First-principles data

Crystal & Symmetry & System & Theory & Result \\
\hline
monoclinic Li$_2$MnBr$_5$ & Cm, no. 8 & - & MACE-MPA-0 (machine-learned potential) & volume 31.5 Å^3/atom \\
V5CoSi2 & P-4m2 & +1.2% uniaxial strain along [110] & MACE-MPA-0 (machine-learned potential) & volume 12.4 Å^3/atom \\
gamma-TiAl & P4/mmm & -1% uniaxial strain along [001] & DFT (LDA) & electronic DOS in a window of about ±0.2 eV centered on the Fermi energy 0.906 states/eV per atom; Fermi velocity averaged over the Fermi surface 3.669 10⁵ m/s; elastic strain energy 0.620 meV per atom; uniaxial stress (tension positive) -1.050 GPa \\
tetragonal GaVO$_4$ & I4$_1$/a, no. 88 & - & DFT (r2SCAN) & E$_{form}$ -2.22 eV/atom \\